Relaxed structures from a DFT study of the reaction O-H* + In(acac)3 → O-In(acac)2* + Hacac (first ligand exchange) on hydroxylated wurtzite ZnO(0001), with 5.6 bridging OH per nm²

They can include metastable forms and reference structures, such as a clean host or a free molecule. Learned potentials proposed many of the starting structures, and made any amorphous part.

A slab (C15H33InO60Zn48), relaxed in r2SCAN+rVV10 with the first 54 atoms held:
157
Lattice="11.174 0 0 -5.587 9.677 0 0 0 30" pbc="T T F"
H 0.863 1.576 6
H 6.45 1.576 6
H 0.863 4.802 6
H 6.45 4.801 6
H 0.863 8.027 6
H 6.45 8.027 6
O 0.86 1.577 6.964
O 6.447 1.577 6.964
O 3.672 3.197 6.997
O 9.259 3.197 6.997
O 0.86 4.803 6.964
O 6.447 4.803 6.964
O -1.915 6.423 6.997
O 3.672 6.423 6.997
O 0.86 8.028 6.964
O 6.447 8.029 6.964
O -1.915 9.648 6.997
O 3.672 9.649 6.997
Zn 4.475 1.585 7.592
Zn 10.062 1.585 7.592
Zn 1.898 3.19 7.625
Zn 7.486 3.19 7.625
Zn -1.112 4.81 7.592
Zn 4.475 4.81 7.592
Zn -3.689 6.416 7.625
Zn 1.899 6.416 7.625
Zn -1.112 8.036 7.592
Zn 4.475 8.036 7.592
Zn -3.689 9.642 7.625
Zn 1.898 9.642 7.625
O 4.606 1.587 9.586
O 10.193 1.587 9.586
O 1.751 3.179 9.559
O 7.339 3.179 9.559
O -0.981 4.812 9.586
O 4.606 4.812 9.586
O 1.752 6.405 9.559
O 7.339 6.405 9.559
O -0.981 8.038 9.586
O 4.606 8.038 9.586
O -3.836 9.63 9.559
O 1.751 9.63 9.559
Zn 3.638 3.2 10.166
Zn 9.225 3.2 10.166
Zn -1.949 6.425 10.166
Zn 3.638 6.425 10.166
Zn -1.949 9.651 10.166
Zn 3.638 9.651 10.166
Zn 0.864 1.565 10.272
Zn 6.451 1.565 10.272
Zn 0.864 4.791 10.272
Zn 6.451 4.79 10.272
Zn 0.864 8.016 10.272
Zn 6.451 8.016 10.272
O 9.188 0.002 12.136
O 3.595 3.182 12.103
O 3.56 6.406 12.104
O -1.968 9.593 12.128
O 0.87 1.57 12.248
O 6.481 1.574 12.211
O 9.197 3.2 12.166
O 0.861 4.82 12.247
O 6.456 4.809 12.205
O -1.988 6.4 12.17
O 6.461 8.014 12.217
O 0.895 8.055 12.238
Zn 4.567 1.566 12.643
Zn 4.53 8.022 12.632
Zn 4.549 4.81 12.676
Zn 10.133 1.588 12.785
Zn -1.033 4.8 12.808
Zn -0.999 7.997 12.768
Zn 1.802 3.206 12.871
Zn 7.348 3.201 12.921
Zn 7.351 6.397 12.938
Zn -3.781 9.615 12.872
Zn 1.783 6.442 12.95
Zn 1.801 9.666 12.968
O 4.502 1.559 14.546
O 4.472 7.963 14.533
O 4.462 4.789 14.575
O -0.962 7.951 14.722
O 10.171 1.582 14.769
O -0.999 4.777 14.793
O 1.821 3.199 14.883
O 7.293 3.239 14.877
O 7.289 6.411 14.938
O -3.76 9.589 14.884
O 7.437 0.058 14.968
O 1.759 6.457 14.957
Zn 0.856 1.562 15.309
Zn 3.738 3.164 15.315
Zn -1.852 9.611 15.302
Zn 9.154 3.175 15.375
Zn 0.837 4.808 15.439
Zn -1.981 6.406 15.366
Zn 3.676 6.389 15.379
Zn 6.243 8.023 15.416
Zn 3.771 9.566 15.401
Zn 6.226 1.638 15.562
Zn 6.166 4.824 15.624
Zn 0.815 8.16 15.604
O 5.142 0.166 16.683
O 5.286 3.182 16.664
O 5.104 8.945 16.831
O 4.967 6.082 16.855
H 11.118 0.025 17.262
O -1.732 3.156 17.32
O -1.566 6.486 17.292
H 5.177 6.901 17.326
H 7.649 0.372 17.407
O 0.737 1.651 17.365
H -0.772 7.035 17.439
H -0.971 2.567 17.451
O 0.888 4.482 17.549
H 5.003 0.151 17.633
H 5.108 3.223 17.606
O 0.992 7.634 17.599
H -3.141 9.371 17.82
C 1.768 1.706 18.113
H 3.275 5.81 18.224
H 3.258 9.01 18.166
C 1.916 4.198 18.287
C 2.287 9.497 18.323
C 2.389 2.898 18.499
In -1.187 4.832 18.486
C 1.251 8.44 18.549
C 2.288 0.399 18.642
C 2.626 5.317 18.963
H 7.954 0.528 19.145
H 3.21 0.504 19.214
H 3.245 2.806 19.156
H 5.581 4.582 19.262
H 1.905 6.042 19.327
H -4.065 9.628 19.283
O 8.032 4.952 19.359
H 3.257 4.959 19.774
C 0.62 8.406 19.809
O -0.324 6.23 19.871
O -0.749 3.365 19.998
C 7.487 4 19.997
C 5.998 4.128 20.164
H 10.321 0.685 20.366
H 5.516 3.176 20.387
C -0.185 7.391 20.351
C 9.527 2.64 20.536
H 0.816 9.252 20.457
C 8.149 2.899 20.563
H 5.791 4.816 20.99
H 7.53 2.175 21.076
C 10.035 1.373 21.168
H -1.968 7.529 21.481
H -0.239 1.59 21.745
C -0.896 7.648 21.654
H 9.293 0.884 21.797
H -0.702 8.639 22.06
H -0.607 6.886 22.38

A slab (C15H33InO60Zn48), relaxed in r2SCAN+rVV10 with the first 54 atoms held:
157
Lattice="11.174 0 0 -5.587 9.677 0 0 0 30" pbc="T T F"
H 0.863 1.576 6
H 6.45 1.576 6
H 0.863 4.802 6
H 6.45 4.802 6
H 0.863 8.027 6
H 6.45 8.027 6
O 0.86 1.577 6.964
O 6.447 1.577 6.964
O 3.672 3.197 6.997
O 9.259 3.197 6.997
O 0.86 4.803 6.964
O 6.447 4.803 6.964
O -1.915 6.423 6.997
O 3.672 6.423 6.997
O 0.86 8.028 6.964
O 6.447 8.029 6.964
O -1.915 9.648 6.997
O 3.672 9.648 6.997
Zn 4.475 1.585 7.592
Zn 10.062 1.585 7.592
Zn 1.898 3.19 7.626
Zn 7.486 3.19 7.626
Zn -1.112 4.81 7.592
Zn 4.475 4.81 7.592
Zn -3.688 6.416 7.626
Zn 1.898 6.416 7.626
Zn -1.112 8.036 7.592
Zn 4.475 8.036 7.592
Zn -3.688 9.642 7.626
Zn 1.898 9.642 7.626
O 4.606 1.587 9.586
O 10.193 1.587 9.586
O 1.752 3.179 9.559
O 7.339 3.179 9.559
O -0.981 4.812 9.586
O 4.606 4.812 9.586
O 1.752 6.405 9.559
O 7.339 6.405 9.559
O -0.981 8.038 9.586
O 4.606 8.038 9.586
O -3.836 9.63 9.559
O 1.752 9.63 9.559
Zn 3.638 3.2 10.166
Zn 9.225 3.2 10.166
Zn -1.949 6.425 10.166
Zn 3.638 6.425 10.166
Zn -1.949 9.651 10.166
Zn 3.638 9.651 10.166
Zn 0.864 1.565 10.272
Zn 6.451 1.565 10.272
Zn 0.864 4.791 10.272
Zn 6.451 4.79 10.272
Zn 0.864 8.016 10.272
Zn 6.451 8.016 10.272
O 3.579 3.196 12.128
O 9.169 3.195 12.128
O -2.01 6.417 12.123
O 3.583 6.422 12.126
O 3.579 9.645 12.128
O -2.004 9.65 12.126
O 0.889 1.573 12.232
O 6.473 1.569 12.23
O 0.883 4.8 12.23
O 6.475 4.797 12.232
O 0.889 8.024 12.229
O 6.476 8.024 12.23
Zn 4.557 1.585 12.68
Zn 10.144 1.581 12.667
Zn -1.033 4.811 12.683
Zn 4.557 4.809 12.671
Zn -1.032 8.031 12.659
Zn 4.559 8.034 12.674
Zn 1.777 3.19 12.958
Zn 7.366 3.18 12.956
Zn 1.781 6.41 12.957
Zn 7.368 6.412 12.961
Zn -3.803 9.635 12.959
Zn 1.778 9.636 12.964
O 4.534 1.601 14.607
O 10.121 1.584 14.597
O -1.066 4.82 14.609
O 4.533 4.818 14.598
O -1.064 8.032 14.58
O 4.542 8.043 14.6
O 1.789 3.192 14.97
O 7.384 3.171 14.965
O 1.806 6.407 14.96
O 7.378 6.406 14.972
O -3.779 9.637 14.968
O 1.796 9.631 14.975
Zn 3.707 3.21 15.302
Zn 9.303 3.195 15.295
Zn -1.879 6.439 15.328
Zn 3.717 6.432 15.307
Zn -1.852 9.647 15.3
Zn 3.716 9.649 15.301
Zn 0.673 1.582 15.543
Zn 6.264 4.79 15.54
Zn 6.255 1.567 15.587
Zn 0.664 4.812 15.581
Zn 0.654 8.01 15.559
Zn 6.266 8.025 15.574
O -0.322 3.213 16.706
O 5.277 3.22 16.701
O -0.306 6.43 16.683
O 5.255 6.444 16.707
O -0.311 9.648 16.695
O 5.285 9.66 16.695
H 2.208 0.829 17.278
H -2.514 4.741 17.299
H 2.185 8.804 17.496
H -0.341 6.607 17.631
H -0.577 9.619 17.624
H 10.779 0.017 17.651
H -0.472 3.311 17.651
H 5.19 3.301 17.655
H 5.111 6.514 17.655
H 3.459 1.883 17.925
H 2.3 7.081 17.89
H 7.108 5.108 18.042
C 2.5 1.42 18.159
C 8.059 4.597 18.206
H 1.731 2.173 18.324
C 2.415 8.086 18.296
H 7.899 3.529 18.35
H 3.447 8.261 18.601
C 2.645 0.456 19.294
C -2.381 5.254 19.333
O -2.399 6.526 19.315
O -1.841 9.492 19.33
O 0.401 7.574 19.408
C 1.44 8.311 19.414
H 0.71 0.924 20.018
H -1.795 3.383 20.143
H 8.232 0.187 20.204
C 1.577 0.3 20.192
C -1.728 4.454 20.283
C 1.725 9.314 20.353
In -1.35 7.848 20.631
C -4.059 9.12 21.298
C -1.041 4.901 21.42
C 0.962 9.656 21.476
O -3.136 8.333 21.686
H 10.682 0.081 21.771
O -0.896 6.113 21.784
O -0.137 9.12 21.834
H -0.556 2.866 21.996
H 7.981 1.505 22.053
H 5.498 8.081 22.207
C 5.877 9.103 22.15
C -0.414 3.889 22.337
C 7.044 1.067 22.388
H 0.655 4.098 22.414
H 6.282 1.847 22.452
H -5.034 9.4 23.168
H -0.833 4.004 23.338
H 7.168 0.661 23.394

A slab (C10H25InO58Zn48), relaxed in r2SCAN+rVV10 with the first 54 atoms held:
142
Lattice="11.174 0 0 -5.587 9.677 0 0 0 30" pbc="T T F"
H 0.863 1.576 6
H 6.45 1.576 6
H 0.863 4.802 6
H 6.45 4.801 6
H 0.863 8.027 6
H 6.45 8.027 6
O 0.86 1.577 6.964
O 6.447 1.577 6.964
O 3.672 3.197 6.997
O 9.259 3.197 6.997
O 0.86 4.803 6.964
O 6.447 4.803 6.964
O -1.915 6.423 6.997
O 3.672 6.423 6.997
O 0.86 8.028 6.964
O 6.447 8.029 6.964
O -1.915 9.648 6.997
O 3.672 9.649 6.997
Zn 4.475 1.585 7.592
Zn 10.062 1.585 7.592
Zn 1.898 3.19 7.625
Zn 7.486 3.19 7.625
Zn -1.112 4.81 7.592
Zn 4.475 4.81 7.592
Zn -3.689 6.416 7.625
Zn 1.899 6.416 7.625
Zn -1.112 8.036 7.592
Zn 4.475 8.036 7.592
Zn -3.689 9.642 7.625
Zn 1.898 9.642 7.625
O 4.606 1.587 9.586
O 10.193 1.587 9.586
O 1.751 3.179 9.559
O 7.339 3.179 9.559
O -0.981 4.812 9.586
O 4.606 4.812 9.586
O 1.752 6.405 9.559
O 7.339 6.405 9.559
O -0.981 8.038 9.586
O 4.606 8.038 9.586
O -3.836 9.63 9.559
O 1.751 9.63 9.559
Zn 3.638 3.2 10.166
Zn 9.225 3.2 10.166
Zn -1.949 6.425 10.166
Zn 3.638 6.425 10.166
Zn -1.949 9.651 10.166
Zn 3.638 9.651 10.166
Zn 0.864 1.565 10.272
Zn 6.451 1.565 10.272
Zn 0.864 4.791 10.272
Zn 6.451 4.79 10.272
Zn 0.864 8.016 10.272
Zn 6.451 8.016 10.272
O 3.586 3.186 12.127
O 9.171 3.214 12.141
O -2.023 6.424 12.11
O 3.568 6.42 12.146
O -1.97 9.629 12.117
O 3.621 9.676 12.13
O 0.89 1.552 12.235
O 6.482 1.598 12.221
O 6.446 4.765 12.224
O 0.914 8.036 12.233
O 6.445 8.022 12.213
O 0.877 4.794 12.255
Zn 4.571 1.575 12.683
Zn 10.15 1.618 12.717
Zn -1.053 4.833 12.708
Zn 4.544 4.803 12.704
Zn -1.014 8.009 12.677
Zn 4.542 8.037 12.7
Zn 7.395 -0.001 12.913
Zn 1.791 3.163 12.925
Zn 7.335 6.395 12.9
Zn -3.772 9.6 12.91
Zn 7.374 3.189 13.007
Zn 1.767 6.415 12.976
O 4.537 1.551 14.597
O 4.458 4.798 14.637
O -1.08 4.931 14.638
O -0.977 7.931 14.589
O 4.491 8.06 14.633
O 10.181 1.703 14.66
O 7.473 0.066 14.899
O 7.256 6.381 14.857
O -3.707 9.538 14.895
O 1.793 3.107 14.961
O 7.396 3.206 15.013
O 1.729 6.41 15.047
Zn 9.358 0.056 15.319
Zn 3.72 3.14 15.336
Zn 3.695 6.437 15.334
Zn -2.029 6.482 15.33
Zn -1.791 9.567 15.326
Zn 0.794 1.442 15.438
Zn -1.857 3.296 15.41
Zn 0.699 4.716 15.433
Zn 0.785 8.173 15.449
Zn 6.241 1.549 15.642
Zn 6.223 4.784 15.567
Zn 6.268 7.998 15.552
O 10.976 0.028 16.643
O -0.228 9.523 16.629
O 5.243 3.136 16.72
O 5.299 6.422 16.71
O -0.366 3.59 16.818
O -2.013 7.041 17.238
H 10.944 0.095 17.601
H -0.614 4.059 17.623
H 5.033 3.005 17.652
H 2.947 5.898 17.71
H 5.179 6.438 17.664
H -2.817 6.82 17.717
H 1.976 4.405 17.792
O 0.924 7.226 18.15
H 1.189 2.079 18.276
C 2.288 5.302 18.34
In -0.845 8.521 18.308
O 2.944 0.013 18.688
C 1.082 6.112 18.739
C 2.903 1.17 19.209
H 2.839 4.958 19.218
C 1.538 1.796 19.276
O 5.745 0.277 19.604
H 0.833 1.059 19.667
C 3.996 1.894 19.716
H 7.077 2.594 19.674
C 0.241 5.572 19.725
C 5.315 1.433 19.884
H 1.522 2.681 19.908
H 3.781 2.884 20.095
H 0.517 4.599 20.108
O -1.323 7.341 20.059
C -0.866 6.189 20.327
C 6.339 2.38 20.453
H 5.905 3.317 20.8
H -2.646 5.347 21.131
H 6.87 1.891 21.27
C -1.597 5.451 21.417
H -1.178 4.468 21.619
H -1.577 6.052 22.328

A slab (C10H25InO58Zn48), relaxed in r2SCAN+rVV10 with the first 54 atoms held:
142
Lattice="11.174 0 0 -5.587 9.677 0 0 0 30" pbc="T T F"
H 0.863 1.576 6
H 6.45 1.576 6
H 0.863 4.802 6
H 6.45 4.801 6
H 0.863 8.027 6
H 6.45 8.027 6
O 0.86 1.577 6.964
O 6.447 1.577 6.964
O 3.672 3.197 6.997
O 9.259 3.197 6.997
O 0.86 4.803 6.964
O 6.447 4.803 6.964
O -1.915 6.423 6.997
O 3.672 6.423 6.997
O 0.86 8.028 6.964
O 6.447 8.029 6.964
O -1.915 9.648 6.997
O 3.672 9.649 6.997
Zn 4.475 1.585 7.592
Zn 10.062 1.585 7.592
Zn 1.898 3.19 7.625
Zn 7.486 3.19 7.625
Zn -1.112 4.81 7.592
Zn 4.475 4.81 7.592
Zn -3.689 6.416 7.625
Zn 1.899 6.416 7.625
Zn -1.112 8.036 7.592
Zn 4.475 8.036 7.592
Zn -3.689 9.642 7.625
Zn 1.898 9.642 7.625
O 4.606 1.587 9.586
O 10.193 1.587 9.586
O 1.751 3.179 9.559
O 7.339 3.179 9.559
O -0.981 4.812 9.586
O 4.606 4.812 9.586
O 1.752 6.405 9.559
O 7.339 6.405 9.559
O -0.981 8.038 9.586
O 4.606 8.038 9.586
O -3.836 9.63 9.559
O 1.751 9.63 9.559
Zn 3.638 3.2 10.166
Zn 9.225 3.2 10.166
Zn -1.949 6.425 10.166
Zn 3.638 6.425 10.166
Zn -1.949 9.651 10.166
Zn 3.638 9.651 10.166
Zn 0.864 1.565 10.272
Zn 6.451 1.565 10.272
Zn 0.864 4.791 10.272
Zn 6.451 4.79 10.272
Zn 0.864 8.016 10.272
Zn 6.451 8.016 10.272
O 3.586 3.186 12.127
O 9.171 3.214 12.141
O -2.022 6.425 12.11
O 3.568 6.42 12.146
O -1.97 9.628 12.117
O 3.62 9.675 12.131
O 0.891 1.552 12.234
O 6.483 1.597 12.221
O 6.446 4.765 12.224
O 0.914 8.036 12.233
O 6.445 8.022 12.213
O 0.878 4.794 12.255
Zn 4.572 1.574 12.682
Zn 10.151 1.618 12.716
Zn -1.053 4.833 12.708
Zn 4.544 4.803 12.704
Zn -1.013 8.009 12.678
Zn 4.543 8.038 12.7
Zn 1.792 3.163 12.924
Zn 7.335 6.395 12.897
Zn -3.773 9.6 12.911
Zn 1.808 9.676 12.915
Zn 7.374 3.189 13.006
Zn 1.767 6.415 12.976
O 4.538 1.551 14.596
O 4.459 4.798 14.637
O -1.079 4.931 14.639
O -0.976 7.93 14.591
O 4.492 8.06 14.634
O 10.181 1.703 14.659
O 7.473 0.064 14.902
O 7.256 6.38 14.854
O -3.708 9.538 14.896
O 1.794 3.107 14.959
O 7.396 3.205 15.013
O 1.73 6.409 15.047
Zn 9.359 0.056 15.321
Zn 3.721 3.139 15.335
Zn 3.696 6.437 15.332
Zn -2.03 6.481 15.328
Zn -1.792 9.568 15.326
Zn 0.793 1.444 15.44
Zn -1.857 3.295 15.408
Zn 0.7 4.716 15.432
Zn 0.786 8.171 15.455
Zn 6.24 1.548 15.643
Zn 6.225 4.784 15.566
Zn 6.27 7.998 15.553
O 10.974 0.031 16.644
O -0.232 9.524 16.631
O 5.242 3.136 16.72
O 5.306 6.424 16.709
O -0.361 3.585 16.815
O -2.024 7.045 17.235
H 10.942 0.103 17.602
H -0.605 4.044 17.628
H 5.033 3.001 17.651
H 1.996 4.453 17.737
H 2.982 5.935 17.747
H 5.191 6.439 17.663
H -2.824 6.814 17.716
O 0.913 7.219 18.128
H 1.216 2.107 18.265
C 2.305 5.318 18.336
In -0.852 8.518 18.306
O 2.945 0.018 18.692
C 1.097 6.122 18.742
C 2.913 1.177 19.208
H 2.832 4.925 19.207
C 1.553 1.817 19.267
O 5.747 0.262 19.609
H 0.838 1.086 19.649
C 4.011 1.893 19.717
H 7.102 2.565 19.69
C 0.281 5.594 19.754
C 5.326 1.421 19.889
H 1.54 2.7 19.901
H 3.804 2.885 20.096
O -1.322 7.333 20.057
H 0.583 4.639 20.161
C -0.835 6.201 20.35
C 6.356 2.359 20.463
H 5.93 3.299 20.808
H -2.582 5.318 21.183
H 6.876 1.864 21.285
C -1.538 5.473 21.465
H -1.081 4.513 21.699
H -1.542 6.104 22.355

A slab (C10H25InO58Zn48), relaxed in r2SCAN+rVV10 with the first 54 atoms held:
142
Lattice="11.174 0 0 -5.587 9.677 0 0 0 30" pbc="T T F"
H 0.863 1.576 6
H 6.45 1.576 6
H 0.863 4.802 6
H 6.45 4.801 6
H 0.863 8.027 6
H 6.45 8.027 6
O 0.86 1.577 6.964
O 6.447 1.577 6.964
O 3.672 3.197 6.997
O 9.259 3.197 6.997
O 0.86 4.803 6.964
O 6.447 4.803 6.964
O -1.915 6.423 6.997
O 3.672 6.423 6.997
O 0.86 8.028 6.964
O 6.447 8.029 6.964
O -1.915 9.648 6.997
O 3.672 9.649 6.997
Zn 4.475 1.585 7.592
Zn 10.062 1.585 7.592
Zn 1.898 3.19 7.625
Zn 7.486 3.19 7.625
Zn -1.112 4.81 7.592
Zn 4.475 4.81 7.592
Zn -3.689 6.416 7.625
Zn 1.899 6.416 7.625
Zn -1.112 8.036 7.592
Zn 4.475 8.036 7.592
Zn -3.689 9.642 7.625
Zn 1.898 9.642 7.625
O 4.606 1.587 9.586
O 10.193 1.587 9.586
O 1.751 3.179 9.559
O 7.339 3.179 9.559
O -0.981 4.812 9.586
O 4.606 4.812 9.586
O 1.752 6.405 9.559
O 7.339 6.405 9.559
O -0.981 8.038 9.586
O 4.606 8.038 9.586
O -3.836 9.63 9.559
O 1.751 9.63 9.559
Zn 3.638 3.2 10.166
Zn 9.225 3.2 10.166
Zn -1.949 6.425 10.166
Zn 3.638 6.425 10.166
Zn -1.949 9.651 10.166
Zn 3.638 9.651 10.166
Zn 0.864 1.565 10.272
Zn 6.451 1.565 10.272
Zn 0.864 4.791 10.272
Zn 6.451 4.79 10.272
Zn 0.864 8.016 10.272
Zn 6.451 8.016 10.272
O 3.583 3.172 12.141
O 9.173 3.199 12.127
O -1.97 6.434 12.117
O 3.62 6.387 12.131
O -2.022 9.638 12.109
O 3.568 9.643 12.146
O 0.859 1.61 12.224
O 0.896 4.778 12.222
O 6.477 4.823 12.234
O 0.914 8.016 12.233
O 6.444 8.029 12.213
O 6.464 1.581 12.255
Zn 4.534 1.553 12.707
Zn 10.131 1.582 12.705
Zn -1.016 4.811 12.682
Zn 4.563 4.768 12.716
Zn 4.541 8.025 12.7
Zn -1.013 8.054 12.678
Zn 7.379 3.213 12.925
Zn 1.808 6.377 12.917
Zn 7.401 6.452 12.911
Zn -3.839 9.657 12.896
Zn 1.787 3.186 13.006
Zn 1.766 9.637 12.976
O 4.507 1.451 14.637
O 10.047 1.586 14.638
O -1.05 4.834 14.596
O 4.49 8.001 14.634
O -0.976 8.13 14.591
O 4.593 4.68 14.659
O 1.884 6.315 14.904
O -3.708 6.517 14.896
O -3.917 9.674 14.852
O 1.808 3.173 15.014
O 7.381 3.272 14.96
O 1.73 9.648 15.044
Zn -1.866 3.245 15.336
Zn 3.77 6.327 15.322
Zn -1.791 6.494 15.327
Zn -2.03 9.579 15.33
Zn 3.696 9.624 15.332
Zn 6.286 1.663 15.431
Zn 3.729 3.087 15.408
Zn 6.38 4.936 15.44
Zn 0.785 7.888 15.457
Zn 6.269 8.059 15.549
Zn 0.639 1.595 15.565
Zn 0.652 4.832 15.644
O 5.385 6.353 16.643
O -0.234 6.54 16.632
O -0.347 3.254 16.722
O 5.309 9.639 16.709
O 5.225 2.794 16.813
O -2.023 9.03 17.241
H 4.978 2.336 17.625
H 5.353 6.28 17.601
H 8.584 0.443 17.744
H 7.592 1.919 17.714
H -0.559 3.398 17.651
H -2.842 9.228 17.705
H 5.199 9.629 17.664
O 0.913 8.85 18.115
C 7.904 1.064 18.326
H 6.805 4.279 18.259
In -0.849 7.552 18.306
C 6.698 0.262 18.739
O -2.645 6.383 18.695
H 8.429 1.472 19.19
C -2.679 5.221 19.205
C 7.134 4.584 19.26
H 6.416 5.319 19.626
O 0.158 6.128 19.609
H 1.505 3.821 19.68
C -1.583 4.502 19.711
C 5.897 0.783 19.767
H 7.115 3.708 19.904
C -0.266 4.969 19.885
H -1.792 3.509 20.086
O -1.308 8.733 20.061
H 6.212 1.729 20.183
C 4.779 0.179 20.364
C 0.761 4.025 20.454
H 0.331 3.084 20.793
H 3.05 1.085 21.206
H 1.282 4.513 21.278
C 4.089 0.903 21.489
H 4.565 1.849 21.741
H 4.069 0.257 22.369

A slab (C10H25InO58Zn48), relaxed in r2SCAN+rVV10 with the first 54 atoms held:
142
Lattice="11.174 0 0 -5.587 9.677 0 0 0 30" pbc="T T F"
H 0.863 1.576 6
H 6.45 1.576 6
H 0.863 4.802 6
H 6.45 4.802 6
H 0.863 8.027 6
H 6.45 8.027 6
O 0.86 1.577 6.964
O 6.447 1.577 6.964
O 3.672 3.197 6.997
O 9.259 3.197 6.997
O 0.86 4.803 6.964
O 6.447 4.803 6.964
O -1.915 6.423 6.997
O 3.672 6.423 6.997
O 0.86 8.028 6.964
O 6.447 8.029 6.964
O -1.915 9.648 6.997
O 3.672 9.648 6.997
Zn 4.475 1.585 7.592
Zn 10.062 1.585 7.592
Zn 1.898 3.19 7.626
Zn 7.486 3.19 7.626
Zn -1.112 4.81 7.592
Zn 4.475 4.81 7.592
Zn -3.688 6.416 7.626
Zn 1.898 6.416 7.626
Zn -1.112 8.036 7.592
Zn 4.475 8.036 7.592
Zn -3.688 9.642 7.626
Zn 1.898 9.642 7.626
O 4.606 1.587 9.586
O 10.193 1.587 9.586
O 1.752 3.179 9.559
O 7.339 3.179 9.559
O -0.981 4.812 9.586
O 4.606 4.812 9.586
O 1.752 6.405 9.559
O 7.339 6.405 9.559
O -0.981 8.038 9.586
O 4.606 8.038 9.586
O -3.836 9.63 9.559
O 1.752 9.63 9.559
Zn 3.638 3.2 10.166
Zn 9.225 3.2 10.166
Zn -1.949 6.425 10.166
Zn 3.638 6.425 10.166
Zn -1.949 9.651 10.166
Zn 3.638 9.651 10.166
Zn 0.864 1.565 10.272
Zn 6.451 1.565 10.272
Zn 0.864 4.791 10.272
Zn 6.451 4.79 10.272
Zn 0.864 8.016 10.272
Zn 6.451 8.016 10.272
O 3.586 3.187 12.127
O 9.17 3.214 12.141
O -2.022 6.425 12.109
O 3.569 6.42 12.146
O -1.969 9.628 12.117
O 3.62 9.676 12.131
O 0.89 1.552 12.235
O 6.483 1.598 12.221
O 6.446 4.765 12.224
O 0.914 8.036 12.233
O 6.444 8.022 12.212
O 0.878 4.794 12.255
Zn 4.572 1.575 12.681
Zn 10.15 1.618 12.716
Zn -1.053 4.833 12.706
Zn 4.544 4.803 12.705
Zn -1.013 8.009 12.678
Zn 4.542 8.038 12.7
Zn 7.394 -0.001 12.915
Zn 1.791 3.163 12.924
Zn 7.335 6.395 12.897
Zn -3.772 9.599 12.908
Zn 7.375 3.189 13.007
Zn 1.767 6.415 12.976
O 4.537 1.552 14.596
O 4.459 4.798 14.638
O -1.08 4.932 14.636
O -0.976 7.93 14.592
O 4.49 8.06 14.634
O 10.18 1.704 14.66
O 7.471 0.065 14.902
O 7.256 6.381 14.853
O -3.706 9.537 14.893
O 1.792 3.108 14.961
O 7.396 3.206 15.014
O 1.73 6.41 15.045
Zn 9.357 0.057 15.319
Zn 3.72 3.14 15.334
Zn 3.695 6.437 15.332
Zn -2.031 6.481 15.329
Zn -1.791 9.568 15.325
Zn 0.794 1.441 15.435
Zn -1.857 3.297 15.41
Zn 0.698 4.718 15.43
Zn 6.269 7.999 15.549
Zn 0.786 8.171 15.455
Zn 6.239 1.549 15.643
Zn 6.225 4.785 15.566
O 10.977 0.03 16.642
O -0.234 9.524 16.631
O 5.243 3.135 16.72
O 5.31 6.424 16.71
O -0.367 3.598 16.818
O -2.032 7.033 17.239
H 10.951 0.1 17.6
H -0.619 4.066 17.622
H 5.033 3 17.652
H 2.005 4.494 17.695
H 5.2 6.441 17.665
H -2.858 6.845 17.695
H 3.009 5.959 17.776
O 0.904 7.212 18.113
H 1.221 2.109 18.232
C 2.317 5.33 18.334
In -0.858 8.512 18.301
O 2.936 0.01 18.684
C 1.111 6.131 18.749
C 2.904 1.172 19.195
C 1.547 1.818 19.238
H 2.827 4.894 19.194
O 5.738 0.256 19.608
H 0.823 1.093 19.614
C 4 1.886 19.71
H 7.088 2.559 19.691
C 0.32 5.62 19.788
C 5.314 1.414 19.887
H 1.531 2.705 19.868
H 3.793 2.88 20.084
O -1.312 7.338 20.063
H 0.641 4.68 20.216
C -0.804 6.221 20.378
C 6.342 2.353 20.463
H 5.914 3.294 20.805
H -2.508 5.244 21.186
H 6.861 1.86 21.286
C -1.495 5.5 21.505
H -0.977 4.594 21.81
H -1.593 6.177 22.355
